First-principles data

Formula & Symmetry & Case & experiment & Theory & Remark & Result \\
\hline
CdI2-type MgI2 & - & - & - & PBE+D3(BJ) & - & me* 0.47 m₀ \\
YTlOSe & Pmm2 & (010) in-plane biaxial strain of +1.6%, no out-of-plane cell relaxation & - & GGA-PBEsol & doubtful & direction-averaged hole mass mh (harmonic mean) 0.579 m₀ \\
ordered In1.5Ga1.5N2As & P3m1 & (10-10) plane strained biaxially by -1% & - & GGA-PBE & - & mean atomic volume 17 Å³ per atom \\
InS & C2/m & +1% biaxial strain in the (001) plane, other dimensions held & unstrained InS (orthorhombic, Pnnm): electron mass = 0.4 m_e & r2SCAN+rVV10 & - & me* 0.32 m₀ \\
ordered Ga0.5Al0.5P & R3m & shear strain of +1.2% between the [0001] and [1-100] directions & - & GGA-PBEsol & without LO-TO splitting & ω_max(Γ) 457 cm-1 \\
In6P5As & Pm & (001) plane strained biaxially by +3% & - & GFN1-xTB (tight binding) & - & strain energy per atom 15.98 meV/atom; ⟨σ∥⟩ (tension positive) 3.187 GPa \\
HfTi5Si6 & Pmmm & - & - & GGA-PBE & - & mean density of states in a window of roughly ±0.4 eV centred on EF 0.601 states/eV per atom \\
Pb2SnI6 & P-3m1 & (0001) plane strained biaxially by +3% & - & rVV10 & - & mean atomic volume 43 Å³ per atom \\
BiSb3Te6 & - & sheet & - & HSE06@PBE & doubtful: the k-points may have missed a band edge, or a crossing of bands & E_vac − E_VBM 5.1 eV \\
LuTa3O9 & P21/m & -1.5% biaxial strain in the (100) plane & - & GGA-PBEsol & doubtful & direction-averaged hole mass mh (harmonic mean) 1.695 m₀ \\
SiGe & I-4m2 & - & - & WC & - & mean atomic volume 21 Å³ per atom \\
CoPtGeSi & Pm & - & - & PET-OMat-S (machine-learned potential) & - & formation energy from the elements -0.5 eV/atom \\